Simulation summary

At the r2SCAN+rVV10//rev-vdW-DF2 level, CN adsorbed on Co/Si-terminated CoSi(100) (1.17 nm² cell) (remark: not checked against measurements; the surface itself rearranges; at best metastable in rev-vdW-DF2; lies above a mixture of thinner and denser layers in rev-vdW-DF2; the slab's lower magnetic state isn't used) shows an adsorbate formation energy, averaged over all adsorbates at 10.2/nm², with respect to CH4(g), NH3(g) and H2(g) of 3.18 eV.